When the (101) surface of Sc$_{3}$P$_{2}$ [Pnma] (Sc termination above Sc and ScP$_{2}$) is calculated with DFT-r2SCAN, the E$_{surf}$ is 1.35 J m⁻².